Si dangling bond back-bonded to three O atoms near the interface of SiO₂ on Si₀.₇₅Ge₀.₂₅(001) strained to Si, 3.6 Å into the amorphous SiO2 from interface 2, total charge 0, reaction: Si-H + HF → Si-F + H2; HSE06 + transition-state theory with a kT/h prefactor (remark: one path at one site in one model; the products have a lower arrangement; not checked against measurements); log10 kr (s⁻¹, ZPE-corrected, T = 125 °C): -20.3; log10 kr (s⁻¹, ZPE-corrected, T = 400 °C): -6.5
N_2O≡Si dangling bond near the Si(001)/Si₄O₅N₂ interface, 1.9 Å into the amorphous Si4O5N2 from interface 1, total charge 0, reaction: Si• + NH3 → Si-NH2 + H; r2SCAN + transition-state theory with a kT/h prefactor (remark: one path at one site in one model; the bonds that change differ from those named; the released atom ends up bonded, not free; not checked against measurements); log10 kr (s⁻¹, ZPE-corrected, T = 125 °C): -0.9; log10 kr (s⁻¹, ZPE-corrected, T = 400 °C): 5.0
Si dangling bond (three O back bonds) near the interface of SiO₂ with the polar faces of 4H-SiC, 4.6 Å into the amorphous SiO2 from interface 1, the Si face, (0001), of 4H-SiC against SiO2, total charge 0, reaction: Si• + NH3 → Si-NH2 + H; HSE06 + transition-state theory with a kT/h prefactor (remark: one path at one site in one model; the bonds that change differ from those named; not checked against measurements); log10 kr (s⁻¹, ZPE-corrected, T = 125 °C): 5.4; log10 kr (s⁻¹, ZPE-corrected, T = 400 °C): 8.7
an O vacancy near the interface of amorphous SiO2 on amorphous InGaZnO4, 6.4 Å into the amorphous InGaZnO4 from interface 1, total charge 0, reaction: the O vacancy + H2 → 2 H on its cations; r2SCAN+rVV10 + transition-state theory with a kT/h prefactor (remark: one path at one site in one model; may include a change elsewhere in the stack; not checked against measurements); log10 kr (s⁻¹, ZPE-corrected, T = 125 °C): -2.7; log10 kr (s⁻¹, ZPE-corrected, T = 400 °C): 3.9
N DB with three Ga back bonds near the SiO2/GaN interfaces on the polar faces, 1.0 Å into the GaN from interface 2, the N face, (000-1), of GaN against SiO2, total charge 0, reaction: N• + H2 → N-H + H; r2SCAN+rVV10 + transition-state theory with a kT/h prefactor (remark: one path at one site in one model; the products have a lower arrangement; not checked against measurements); log10 kr (s⁻¹, ZPE-corrected, T = 125 °C): 2.0; log10 kr (s⁻¹, ZPE-corrected, T = 400 °C): 6.7
O vacancy near the o-Hf₀.₅Zr₀.₅O₂(100)/a-SiO₂ interface, 1.8 Å into the orthorhombic Hf0.5Zr0.5O2 from interface 2, total charge +1, reaction: H in the O vacancy → the vacancy + H on a nearby anion; HISS + transition-state theory with a kT/h prefactor (remark: one path at one site in one model; an end point may not be fully relaxed; may include a change elsewhere in the stack; not checked against measurements); log10 kr (s⁻¹, ZPE-corrected, T = 125 °C): 1.0; log10 kr (s⁻¹, ZPE-corrected, T = 400 °C): 6.1
a Si dangling bond (backed by two Si and one O) near the interface of HfO2 on Si(001), 0.4 Å into the Si from interface 1, the upper (001) face of Si against HfO2, total charge 0, reaction: Si• + HF → Si-F + H; LC-ωPBE + transition-state theory with a kT/h prefactor (remark: one path at one site in one model; the released atom ends up bonded, not free; an end point may not be fully relaxed; more than one step, with one saddle converged; not checked against measurements); log10 kr (s⁻¹, ZPE-corrected, T = 125 °C): -3.6; log10 kr (s⁻¹, ZPE-corrected, T = 400 °C): 3.4
N_2O≡Si dangling bond near the Si(001)/Si₂N₂O interface, 3.4 Å into the amorphous Si2N2O from interface 2, total charge 0, reaction: Si-H + HF → Si-F + H2; RPBE + transition-state theory with a kT/h prefactor (remark: one path at one site in one model; not checked against measurements); log10 kr (s⁻¹, ZPE-corrected, T = 125 °C): -13.4; log10 kr (s⁻¹, ZPE-corrected, T = 400 °C): -2.4